Formula	Space group	Case	Method	Remark	Total reaction energy per atom removed [eV]
bulk HfF4	C2/c	etch reaction HfF4(s) + 2 PMe3(g) → HfF4(PMe3)2(g)	rev-vdW-DF2//r2SCAN+rVV10	only r2SCAN+rVV10 has a lab check's verdict	0.47
a-AlF<sub>3</sub>	-	reaction Al* + 3 F* + 3 H(Me2amd)(g) → Al vacancy + Al(Me2amd)3(g) + 3 HF(g) (Me2amd = N,N'-dimethylacetamidinate) at a top Al atom (originally bonded to 5 F), 1.39 nm² slab cell	RPBE//r2SCAN+rVV10	r2SCAN+rVV10 missed its lab check on which materials etch; one site of one small amorphous model	3.98
fluorinated α-Al<sub>2</sub>O<sub>3</sub> (0001) surface with an F coverage of 15.3 nm⁻²	-	reaction Al* + 3 F* + 3 HCl(g) → Al vacancy + AlCl3(g) + 3 HF(g) at a top Al atom (originally bonded to 3 O and 3 F), 1.37 nm² slab cell	ωB97M-V//r2SCAN+rVV10	r2SCAN+rVV10 missed its lab check on which materials etch	5.33